First-principles data

Within r²SCAN+rVV10, a C atom (in C4F5; bonded to 2 F and C) of reacted hexafluorobutadiene (split into F (on Hf) and C4F5 (on O)) on hydroxyl-covered m-HfO2(-111) with terminal OH at 2.3/nm², bridging OH at 2.3/nm² and H2O at 2.3/nm² (adsorbed at a surface density of 0.76 × 10¹⁴ per cm²) (remark: other products may be lower) is found to have a r(C-F) of 1.31 Å, a C-C bond distance of 1.33 Å and a height relative to the topmost heavy atom of the surface before adsorption of 4.0 Å.

A C atom (in C4F5; bonded to F and 2 C, and to N of the surface) of reacted octafluorocyclobutane (split into C4F5 (on N and Si) and 3 × F (on Si)) on pristine (0001) facet of β-phase Si3N4 (adsorbed at a surface density of 0.67 × 10¹⁴ per cm²) was studied in r²SCAN+rVV10 (remark: the surface is metastable, as it has a lower form; other products may be lower), where its r(C-F) equals 1.36 Å, its shortest C-C bond distance equals 1.54 Å, its longest C-C bond distance equals 1.59 Å, its adsorbate–surface C–N bond length equals 1.43 Å and its height relative to the topmost heavy atom of the surface before adsorption equals 1.1 Å.